Computed values

According to WC, the (100) surface of Ba8La in I4/mmm (6.3 Å film) (remark: doubtful: it includes the strain energy of another functional's geometry) has an E$_{surf}$ of 0.62 J m-2. According to hybrid DFT (HSE06), the Ga$_{2}$NiRh$_{3}$(110) surface in P4/mmm (8.4-Å-thick slab) (remark: doubtful: it includes the strain energy of another functional's geometry) has an E$_{surf}$ of 1.59 J m-2. At the HSE12s level, the Ag$_{5}$ZrMg$_{4}$(110) surface in P4/mmm (8.9-Å-thick slab) (remark: doubtful: it includes the strain energy of another functional's geometry) shows an E$_{surf}$ of 1.02 J m-2. According to MACE-MPA-0 (machine-learned potential), the MnMgGe(100) surface in P4/nmm (3.8-Å-thick slab) has an E$_{surf}$ of 1.12 J m-2. At the DFT (r2SCAN) level, the ruthenium monoboride(010) surface in Immm (7.4-Å-thick slab) shows an E$_{surf}$ of 3.25 J m-2. According to DFT (r2SCAN), the AlGa$_{2}$Hf$_{2}$(100) surface in Fdd2 (11.6-Å-thick slab) has an E$_{surf}$ of 1.77 J m-2. According to MACE-MPA-0 (machine-learned potential), the (100) surface of Mg5Sc3 in I4/mmm (12.6 Å film) has an E$_{surf}$ of 0.92 J m-2. According to DFT (r2SCAN), the ordered Ba$_{0.2}$Sr$_{0.8}$O(010) surface in C2/m (3.7-Å-thick slab) has an E$_{surf}$ of 0.89 J m-2. At the DFT (PBEsol) level, the Cu$_{7}$Pt$_{3}$(010) surface in C2/m (7.5-Å-thick slab) shows an E$_{surf}$ of 2.02 J m-2. At the hybrid DFT (HSE06) level, the Mo$_{4}$W$_{4}$Ta(100) surface in I4/mmm (14.2-Å-thick slab) (remark: doubtful: it includes the strain energy of another functional's geometry) shows an E$_{surf}$ of 4.14 J m-2. At the DFT (PBEsol) level, the tellurium(001) surface in Pm$\bar{3}$m (13.0-Å-thick slab) shows an E$_{surf}$ of 0.23 J m-2. According to DFT (PBEsol), the (111) surface of Mn3Ir in Pm-3m (8.2 Å film) (remark: doubtful) has an E$_{surf}$ of 2.69 J m-2.